Q: What does r2SCAN give for CaScTiIr2 in I-4m2?
A: The bare intraband plasma frequency ħω_p is 3.61 eV, the lowest of the three principal unscreened plasma energies is 2.98 eV, the lowest-energy plasmon is 11.38 eV, the solar absorptance α_s (opaque) is 50 %, the light transmittance τ_v of a 10 nm layer is 28 % and the spectral width of the hyperbolic regime is 0.00 eV.

Task: estimate the r2SCAN result for tetragonal Y₅Rh₄In in P4/mmm.
Answer: bare intraband plasma frequency ħω_p 3.92 eV, lowest of the three principal unscreened plasma energies 3.87 eV, lowest-energy plasmon 11.46 eV, plasmonic FOM (−Re ε/Im ε) at 633 nm 0.21, solar absorptance α_s (opaque) 42 % and light transmittance τ_v of a 10 nm layer 39 %

Task: estimate the r2SCAN result for trigonal HfZrBiP in P3̄m1.
Answer: bare intraband plasma frequency ħω_p 2.44 eV, lowest of the three principal unscreened plasma energies 2.25 eV, lowest-energy plasmon 18.20 eV, solar absorptance α_s (opaque) 48 %, light transmittance τ_v of a 10 nm layer 26 % and spectral width of the hyperbolic regime 0.00 eV

Q: What does r2SCAN give for La2AuGa2 in C2/m?
A: The bare intraband plasma frequency ħω_p is 2.26 eV, the lowest of the three principal unscreened plasma energies is 1.66 eV, the lowest-energy plasmon is 12.55 eV, the plasmonic FOM (−Re ε/Im ε) at 633 nm is 0.02, the solar absorptance α_s (opaque) is 45 % and the light transmittance τ_v of a 10 nm layer is 27 %.